Computed values

Task: estimate the ωB97M-V//ωB97X-D3(BJ) result for gaseous HfF(OH)2 (name: fluorodihydroxohafnium).
Answer: Hf 6s weight in the excess-electron MO of the relaxed anion 51 %, Hf 5d weight in the excess-electron MO of the relaxed anion 35 %, residual weight of the relaxed anion's extra-electron orbital after projecting out the occupied free-atom shells 9 % and RMS orbital radius of the additional electron in the relaxed negative ion 2.2 Å

Q: What does ωB97M-V//ωB97X-D3(BJ) give for gaseous Hf(NH2)3 (name: triamidohafnium)?
A: The Hf 6s weight in the excess-electron MO of the relaxed anion is 42 %, the Hf 5d weight in the excess-electron MO of the relaxed anion is 38 %, the residual weight of the relaxed anion's extra-electron orbital after projecting out the occupied free-atom shells is 13 % and the RMS orbital radius of the additional electron in the relaxed negative ion is 2.6 Å.

Task: estimate the ωB97M-V//ωB97X-D3(BJ) result for gaseous HfF2(OH) (name: difluoro(hydroxo)hafnium).
Answer: Hf 6s weight in the excess-electron MO of the relaxed anion 55 %, Hf 5d weight in the excess-electron MO of the relaxed anion 36 %, residual weight of the relaxed anion's extra-electron orbital after projecting out the occupied free-atom shells 6 % and RMS orbital radius of the additional electron in the relaxed negative ion 2.2 Å

Task: estimate the ωB97M-V//ωB97X-D3(BJ) result for gaseous Hf(OEt)3 (name: triethoxohafnium).
Answer: Hf 6s weight in the excess-electron MO of the relaxed anion 46 %, Hf 5d weight in the excess-electron MO of the relaxed anion 42 %, residual weight of the relaxed anion's extra-electron orbital after projecting out the occupied free-atom shells 7 % and RMS orbital radius of the additional electron in the relaxed negative ion 2.5 Å